formula & symmetry & system & functional & remark & electron effective mass [m_e] & expt. \\
\hline
C8H10N2 & P21/c & - & HSE06+D3(BJ) & - & 1.47 & - \\
wurtzite ZnTe & - & -2.4% biaxial strain in the (10-10) plane & DFT (LDA) & doubtful: the result may owe much to the strain of another method's geometry & 0.08 & unstrained ZnTe (cubic (Td), F-43m): electron mass = 0.12 m_e (single crystal) \\
C4H6O2S2 & P-1, #2 & - & r²SCAN+D3(BJ) & doubtful & 3.93 & - \\
Ga2Al2NP3 & Cm, #8 & +2% biaxial strain in the (100) plane, other dimensions held & DFT-r2SCAN & doubtful & 0.34 & - \\
Pb3Sc4O9 & R3 & - & HLE16 & - & 0.70 & - \\
HfPtO4 & I41md, #109 & - & TM & - & 0.92 & - \\
SrCdS2O8 & R-3, #148 & - & DFT-PBEsol & - & 0.57 & - \\
CsBr & Pm-3m, #221 & on the lattice of TlBr & DFT-r2SCAN & - & 0.46 & - \\